Calculated properties

Q: What does DFT (r2SCAN) give for Ti2Fe2Ir2GaGe (P-4m2)?
A: The calculated density is 11.27 g/cm3, the decomposition energy (negative if stable) is 74 meV per atom, the E_coh per atom is 5.51 eV/atom and the DOS at E_F is 0.33 per eV per atom.

Q: What does DFT (r2SCAN) give for Hf2Mo2N (P3)?
A: The calculated density is 12.03 g/cm3, the decomposition energy (negative if stable) is 61 meV per atom, the E_coh per atom is 6.57 eV/atom and the DOS at E_F is 0.40 per eV per atom.

Task: estimate the DFT (r2SCAN) result for PdSi3 (P31m) (spin-restricted).
Answer: calculated density 4.36 g/cm3, E_coh per atom 4.69 eV/atom and DOS at E_F 0.204 per eV per atom

Task: estimate the DFT (r2SCAN) result for Pb2OsO4 (P42/mbc).
Answer: calculated density 9.42 g/cm3, decomposition energy (negative if stable) 72 meV per atom and E_coh per atom 4.73 eV/atom

Task: estimate the r²SCAN+rVV10 result for MgGa2TiO6 (Pna21).
Answer: calculated density 4.92 g/cm3, decomposition energy (negative if stable) 11 meV per atom and E_coh per atom 5.71 eV/atom

Q: What does r²SCAN+rVV10 give for ZnGeAsP (I212121)?
A: The calculated density is 4.83 g/cm3, the decomposition energy (negative if stable) is 7 meV per atom and the E_coh per atom is 3.33 eV/atom.

Task: estimate the r²SCAN+U+rVV10 result for Sb2O3 (Pccn).
Answer: calculated density 5.94 g/cm3
As measured, it has a density of 5.67 g/cm³ (valentinite).

Task: estimate the DFT (r2SCAN) result for Ga3N2 (P3m1).
Answer: calculated density 6.19 g/cm3, decomposition energy (negative if stable) 34 meV per atom, E_coh per atom 4.11 eV/atom and DOS at E_F 0.07 per eV per atom